Calculated properties

DFT (r2SCAN) gives CsLiMgH4 in P21 a ΔE_f of -0.34 eV per atom. DFT (r2SCAN) gives Li3BP2O8 in P-1 a ΔE_f of -2.53 eV per atom.